Calculated properties

Calculations on a sheet of orthorhombic SiAs2 (Pbam) (3 layers) with HSE06+D3 yield an average distance from each atom to its closest neighbor of 2.374 Å, a distance between the outermost atomic planes of 21.07 Å and an average layer spacing d_avg of 7.539 Å. Calculations on the (100) surface plane of Al3Ga2Zn2 (C2/m, monoclinic) (film thickness 22.8 Å) with r²SCAN yield an average distance from each atom to its closest neighbor of 2.718 Å, a geometric slab thickness excluding atomic radii of 22.25 Å and a shortest nearest-neighbor distance of 2.681 Å. With r²SCAN, we obtain for the (10-10) surface plane of Al6Zn2Rh (P-62m, hexagonal) (film thickness 18.4 Å) an average distance from each atom to its closest neighbor of 2.583 Å, a geometric slab thickness excluding atomic radii of 16.84 Å and a shortest nearest-neighbor distance of 2.534 Å. Calculations on the (001) surface of YFeAl4 (Pmma) (6.7 Å film) with r²SCAN yield an average distance from each atom to its closest neighbor of 2.537 Å, a geometric slab thickness excluding atomic radii of 4.866 Å and a shortest nearest-neighbor distance of 2.311 Å. With r²SCAN, we obtain for the (100) surface plane of SnV7 (I4/mmm, tetragonal) (film thickness 8.5 Å) an average distance from each atom to its closest neighbor of 2.470 Å, a geometric slab thickness excluding atomic radii of 7.262 Å and a shortest nearest-neighbor distance of 2.392 Å. Calculations on the (11-20) surface plane of WHfSi2C4 (P3m1, trigonal) (film thickness 6.4 Å) with r²SCAN yield an average distance from each atom to its closest neighbor of 1.895 Å, a geometric slab thickness excluding atomic radii of 5.567 Å and a shortest nearest-neighbor distance of 1.777 Å. Calculations on the (11-20) surface of MnFe2Ni (P-6m2) (6.1 Å film) with GGA-PBEsol (remark: doubtful) yield an average distance from each atom to its closest neighbor of 2.364 Å, a geometric slab thickness excluding atomic radii of 4.904 Å and a shortest nearest-neighbor distance of 2.333 Å. With GGA-PBEsol, we obtain for the (10-10) surface plane of Ni2RhBa2 (R-3m, rhombohedral) (film thickness 3.7 Å) an average distance from each atom to its closest neighbor of 2.536 Å and a shortest nearest-neighbor distance of 2.279 Å. With HSE, we obtain for the (11-20) surface plane of CuKTe (P-6m2, hexagonal) (film thickness 19.7 Å) an average distance from each atom to its closest neighbor of 2.847 Å, a geometric slab thickness excluding atomic radii of 18.19 Å and a shortest nearest-neighbor distance of 2.430 Å. Calculations on the (11-20) surface plane of IrLaSbO6 (P312, trigonal) (film thickness 10.6 Å) with r²SCAN yield an average distance from each atom to its closest neighbor of 1.993 Å, a geometric slab thickness excluding atomic radii of 9.710 Å and a shortest nearest-neighbor distance of 1.848 Å. Calculations on the (010) surface plane of GaPt2Zr2 (C2/c, monoclinic) (film thickness 8.4 Å) with r²SCAN yield an average distance from each atom to its closest neighbor of 2.625 Å, a geometric slab thickness excluding atomic radii of 6.717 Å and a shortest nearest-neighbor distance of 2.536 Å. With r²SCAN, we obtain for the (001) surface plane of Mo2Ta2C3 (C2/m, monoclinic) (film thickness 10.4 Å) an average distance from each atom to its closest neighbor of 2.081 Å, a geometric slab thickness excluding atomic radii of 8.625 Å and a shortest nearest-neighbor distance of 1.973 Å. Calculations on a (010) film of Ru2Si (t ≈ 8 Å, outermost Ru atoms replaced with W) with GGA-PBEsol yield an average distance from each atom to its closest neighbor of 2.476 Å, a distance between the outermost atomic planes of 6.663 Å and a nearest-neighbour distance from a substitution site to the rest of the slab of 2.534 Å. Calculations on the (110) surface plane of BiNiIn (F-43m, cubic) (film thickness 6.7 Å) with r²SCAN yield an average distance from each atom to its closest neighbor of 2.679 Å, a geometric slab thickness excluding atomic radii of 4.830 Å and a shortest nearest-neighbor distance of 2.567 Å. With r²SCAN, we obtain for the (10-10) surface of CoPtCu4 (P-3m1) (13.5 Å film) an average distance from each atom to its closest neighbor of 2.477 Å, a geometric slab thickness excluding atomic radii of 12.33 Å and a shortest nearest-neighbor distance of 2.376 Å. Calculations on the (100) surface of Ir2Co (C2/m) (14.0 Å film) with r²SCAN yield an average distance from each atom to its closest neighbor of 2.551 Å, a geometric slab thickness excluding atomic radii of 12.75 Å and a shortest nearest-neighbor distance of 2.508 Å. Calculations on the (10-10) surface of Hf4CN3 (P-3m1) (8.2 Å film) with r²SCAN yield an average distance from each atom to its closest neighbor of 2.210 Å, a geometric slab thickness excluding atomic radii of 6.981 Å and a shortest nearest-neighbor distance of 2.163 Å. Calculations on the (11-20) surface plane of Cu2YCaGe2 (P-3m1, trigonal) (film thickness 8.4 Å) with r²SCAN yield an average distance from each atom to its closest neighbor of 2.567 Å, a geometric slab thickness excluding atomic radii of 6.277 Å and a shortest nearest-neighbor distance of 2.364 Å. With r²SCAN, we obtain for the (100) surface plane of ruthenium(IV) oxide (RuO2) (C2/m, monoclinic) (film thickness 20.7 Å) an average distance from each atom to its closest neighbor of 1.927 Å, a geometric slab thickness excluding atomic radii of 20.19 Å and a shortest nearest-neighbor distance of 1.885 Å. With HSE, we obtain for the (010) surface plane of dicopper trioxide (Cu2O3) (Fdd2, orthorhombic) (film thickness 14.9 Å) an average distance from each atom to its closest neighbor of 1.785 Å, a geometric slab thickness excluding atomic radii of 13.47 Å and a shortest nearest-neighbor distance of 1.740 Å. With HSE, we obtain for the (11-20) surface plane of BiScSr2O6 (R-3, rhombohedral) (film thickness 5.8 Å) an average distance from each atom to its closest neighbor of 2.078 Å, a geometric slab thickness excluding atomic radii of 5.120 Å and a shortest nearest-neighbor distance of 1.893 Å. With r²SCAN, we obtain for the (110) surface plane of AuPtTi (I4mm, tetragonal) (film thickness 9.4 Å) an average distance from each atom to its closest neighbor of 2.616 Å, a geometric slab thickness excluding atomic radii of 7.242 Å and a shortest nearest-neighbor distance of 2.535 Å. Calculations on a (110) film of Pd3NbZr4 (t ≈ 7 Å, outermost Pd atoms replaced with Pt) with GGA-PBEsol yield an average distance from each atom to its closest neighbor of 2.793 Å, a distance between the outermost atomic planes of 4.911 Å and a nearest-neighbour distance from a substitution site to the rest of the slab of 2.705 Å. With GGA-PBEsol, we obtain for the (100) surface plane of TiLaGe (P4/nmm, tetragonal) (film thickness 6.2 Å) an average distance from each atom to its closest neighbor of 2.773 Å, a geometric slab thickness excluding atomic radii of 4.269 Å and a shortest nearest-neighbor distance of 2.586 Å.